DFT-PBEsol run on an SnS-type monolayer of SnSe, at +2% strain along the zigzag axis with the other axis held, in a form that is relaxed from a start with the two planes slid opposite ways, and the metals close together between the chalcogens, on the polar form's lattice (remark: not checked against measurements; the polar form is unstable) finished: energy relative to the polar form = 355.54 meV per 4-atom cell